a-In–Ga–Zn–O with cation ratio In:Ga:Zn = 1:1:2, O atom (bonded to 2 In, 1 Ga and 1 Zn; to 2 In and 2 Zn without the defect; 3.55 Å from the defect) at interstitial H (charge -1; as a hydroxyl; nearest metals Zn at 2.4 Å, Zn at 2.5 Å, In at 2.7 Å, Zn at 2.8 Å and Zn at 3.3 Å) by r2SCAN (remark: not checked against measurements; a learned potential made the glass; metals trap two of the electrons, and in HSE06 such forms are almost never as stable as charge +1; includes a lasting rearrangement of the glass; without the cell's charged background, about 0.2 eV higher per unit of positive charge; with the core hole its sign may differ) → initial-state O 1s core-level shift (CLS) from the mean O binding energy in the defect-free film -0.20 eV, initial-state O 1s core-level shift (CLS) from the same atom's binding energy in the pristine structure -0.07 eV
a-InGaZnO4 (cooling rate 3 K/ps), O atom (bonded to 3 In and 1 Ga; 2.80 Å from the defect) at an O vacancy holding one H (charge +1; as H on metal; the missing O was bonded to 3 In and 1 Zn; nearest metals Zn at 2.0 Å, In at 2.0 Å, In at 2.7 Å, In at 3.1 Å and Ga at 3.3 Å) by r2SCAN (remark: not checked against measurements; a learned potential made the glass; without the cell's charged background, about 0.2 eV higher per unit of positive charge; with the core hole its sign may differ) → initial-state O 1s core-level shift (CLS) from the mean O binding energy in the defect-free film 0.41 eV, initial-state O 1s core-level shift (CLS) from the same atom's binding energy in the pristine structure 0.03 eV
a-In–Ga–Zn–O with cation ratio In:Ga:Zn = 1:3:2, O atom (bonded to 1 In, 1 Ga and 1 Zn; 3.51 Å from the defect) at interstitial H (charge -1; as H on metal; nearest metals Ga at 1.5 Å, Zn at 2.5 Å, In at 2.5 Å, Ga at 3.0 Å and Zn at 3.4 Å) by r2SCAN (remark: not checked against measurements; a learned potential made the glass; usually not the lowest form at this charge; without the cell's charged background, about 0.2 eV higher per unit of positive charge; with the core hole its sign may differ) → initial-state O 1s core-level shift (CLS) from the mean O binding energy in the defect-free film -0.98 eV, initial-state O 1s core-level shift (CLS) from the same atom's binding energy in the pristine structure -0.19 eV
amorphous In-Zn oxide (In:Zn = 2:1), O atom (bonded to 3 In and 1 Zn; to 1 In and 2 Zn without the defect; 2.63 Å from the defect) at interstitial H (charge -1; as H on metal; nearest metals Zn at 1.6 Å, Zn at 1.7 Å, In at 3.0 Å, Zn at 3.3 Å and In at 3.4 Å) by r2SCAN (remark: not checked against measurements; a learned potential made the glass; usually not the lowest form at this charge; without the cell's charged background, about 0.2 eV higher per unit of positive charge; with the core hole its sign may differ) → initial-state O 1s core-level shift (CLS) from the mean O binding energy in the defect-free film -0.24 eV, initial-state O 1s core-level shift (CLS) from the same atom's binding energy in the pristine structure -0.03 eV